Simulation summary

Q: What does r²SCAN+rVV10 give for a short-circuited LaNiO₃(001)/HfO₂(001)/LaNiO₃(001) capacitor with a polar Pca2_1 film and LaO-terminated electrodes (8 cation planes thick, cubic perovskite LaNiO3 strained to fit the film, abrupt single-domain model, polarization counted from cubic fluorite, at the interface that the polarization points away from) (remark: not checked against measurements; the electrode is strained by up to 6.6%; an electrode reconstructed)?
A: The areal density of contacts between hafnium in the film and lanthanum in the electrode is 30.6 per nm², the shortest contact distance between film Hf and electrode La atoms is 3.62 Å and the mean interfacial bond length between film Hf and electrode La is 3.87 Å.